Simulation summary

Within HISS, ordered Ba₀.₂₅Sr₀.₇₅O (No. 221) ((001)-plane biaxial strain: -1%) is found to have a computed direct gap Eg,dir of 4.457 eV, a total energy per atom referenced to zero strain of 2.251 meV/atom and a ⟨σ∥⟩ (tension positive) of -2.048 GPa.
Within DFT-PBEsol, V6Pd2CuAu (Amm2) (-3% uniaxial strain along [001]) is found to have a wavenumber of the lowest-lying optical phonon at the Brillouin zone centre (negative if imaginary) of 59.25 cm-1.